Calculated properties

DFT-HSE06 run on interstitial H near the a-Y₂O₃/a-SiO₂ interface, within amorphous Y₂O₃, 3.8 Å off interface 1, attached to 1 O in charge state q = +2, to 3 Y in charge state q = -1 (remark: one site in one model; a metastable level; includes a wider rearrangement of the stack; the H stays a proton, with its electrons on the stack's own atoms; not converged with the cell's size; this method missed its lab check) finished: defect level (+1/0) above EV of a-Y₂O₃ = 4.07 eV, (+1/0) charge transition level below the CBM of amorphous Y₂O₃ = 1.09 eV, defect level (+1/0) above EV of a-SiO₂ = 5.63 eV, (+1/0) charge transition level below the CBM of amorphous SiO₂ = 1.84 eV